TlSr2TaO6 [P21/c]; r2SCAN meta-GGA; energy separation ΔE to the next valence band 0.00 eV
Ba2Ag2Sn [C2/c], 119Sn Mössbauer spectrum; r2SCAN meta-GGA; δIS (Sn, rel. to CaSnO3 or SnO2) 1.87 mm/s; Mössbauer quadrupole splitting of tin -0.63 mm/s; EFG Vzz (Sn) 7.65 ×10²¹ V/m²; asymmetry parameter of the electric field gradient at Sn 0.03
CuPdTe4 [P2/m]; r²SCAN+rVV10; occupation n_5p per Te atom 4.2; occupied Te 5p band centre relative to EF -3.30 eV
La4CuGa [P21/m]; r2SCAN meta-GGA; resistivity × MFP, worst axis 26.6 ×10⁻¹⁶ Ω m²